DFT results

crystal  case  theory  remark  log₁₀ k_ub (s⁻¹), upper bound at T = 300 °C and p(N2) = 100 Pa
the gas-phase reaction BH2N(C(CH3)(NCH3))(CH3) → BHN(C(CH3)(NCH3))(CH3) + H  -  a collision-limit estimate on PBE0-D3(BJ) with Lindemann falloff  not checked against measurements  -14.5
gas-phase reaction Ni(iPr-dad)2 → Ni(CH3CH(CH3)NCHCHNCHCH3)(iPr-dad) + CH3  iPr-dad: 1,4-diisopropyl-1,4-diazabutadiene  a collision-limit estimate on ωB97M-V//PBE0-D3(BJ) with Lindemann falloff  not checked against measurements; spin-contaminated; a ground state's spin is unsure  -1.0